compound	case	method	remark	result
α-cristobalite SiO2(101) with 4.9 single silanols per nm²	reaction O-Co(C5H5)* + iPrOH → O-Co(OiPr)* + CpH (co-reactant's ligand exchange; following O-H* + CoCp2 → O-Co(C5H5)* + CpH; the grafted Co is bonded to one O and one OH of the surface), 1.63 nm² cell	RPBE//r²SCAN+rVV10	not checked against measurements; a second program differs on some of this step's energies; the reference surface isn't in its lowest form; the reference surface relaxed to a lower form	reaction energy from separated reactants to separated products 0.43 eV; reaction energy excluding product desorption (separated reactants to adsorbed products) 0.24 eV; product desorption energy 0.19 eV
InGaZnO$_{4}$ with an amorphous structure	reaction In-O + H2S → In-SH + H-O of one molecule with one In-O bond, one typical site: 2.12 Å bond, attacked In with 5 O neighbors, leaving O with 4 In neighbors, angles to the bond 90°, 99° and 117°	r²SCAN+rVV10	not checked against measurements; a learned potential made the glass; other bonds change too; the search is unsure in glasses with a metal	insertion energy of the intact molecule from the gas phase to a site beside the bond in the empty glass 3.28 eV